{"compound": "Mn4Fe3Al", "space_group": "#69", "method": "r2SCAN meta-GGA", "magnetic moment per atom [Bohr magnetons per atom]": 0.57}
{"compound": "Zr4TlC2", "space_group": "#63", "method": "r2SCAN meta-GGA", "magnetic moment per atom [Bohr magnetons per atom]": 0.00}
{"compound": "MgSi2", "space_group": "#212", "method": "r2SCAN meta-GGA", "magnetic moment per atom [Bohr magnetons per atom]": 0.00}
{"compound": "SrBi2O(BO3)2", "space_group": "P63/m", "method": "r²SCAN+rVV10", "magnetic moment per atom [Bohr magnetons per atom]": 0.00}
{"compound": "Hf3SiC2", "space_group": "#194", "method": "rev-vdW-DF2", "magnetic moment per atom [Bohr magnetons per atom]": 0.00}
{"compound": "W3Sb2O12", "space_group": "P21/c", "method": "HSE06 hybrid DFT", "magnetic moment per atom [Bohr magnetons per atom]": 0.00}
{"compound": "TiVSnC", "space_group": "#186", "method": "r²SCAN+rVV10", "remark": "the magnetic order is undecided", "magnetic moment per atom [Bohr magnetons per atom]": 0.00}
{"compound": "Ca2Nb2O7", "space_group": "#12", "method": "r2SCAN meta-GGA", "magnetic moment per atom [Bohr magnetons per atom]": 0.00}
{"compound": "Co3Sn4", "space_group": "#12", "method": "r2SCAN meta-GGA", "magnetic moment per atom [Bohr magnetons per atom]": 0.00}
{"compound": "Hf4N3", "space_group": "#139", "method": "r2SCAN meta-GGA", "magnetic moment per atom [Bohr magnetons per atom]": 0.00}
{"compound": "RbTe", "space_group": "#194", "method": "r²SCAN+rVV10", "magnetic moment per atom [Bohr magnetons per atom]": 0.00}
{"compound": "Sc8As6Se", "space_group": "Fm-3m", "method": "r2SCAN meta-GGA", "magnetic moment per atom [Bohr magnetons per atom]": 0.00}
{"compound": "ScMoB4", "space_group": "#191", "method": "r2SCAN meta-GGA", "magnetic moment per atom [Bohr magnetons per atom]": 0.00}
{"compound": "V2InC", "space_group": "#194", "method": "r2SCAN meta-GGA", "magnetic moment per atom [Bohr magnetons per atom]": 0.00}
{"compound": "Zr6Tc5Au", "space_group": "#164", "method": "r2SCAN meta-GGA", "magnetic moment per atom [Bohr magnetons per atom]": 0.00}
{"compound": "antiperovskite Nd3InN", "space_group": "#221", "method": "r2SCAN meta-GGA", "remark": "4f moments left out", "magnetic moment per atom [Bohr magnetons per atom]": 0.00}